{"compound": "Ni₄Co₁₅Fe", "space_group": "P4/mmm", "system": "at 7.5 GPa", "method": "PBEsol", "volume [Å³ per atom]": 10.1}
{"compound": "CuMo", "space_group": "Pm-3m", "method": "vdW-DF3-opt1", "volume [Å³ per atom]": 13.5}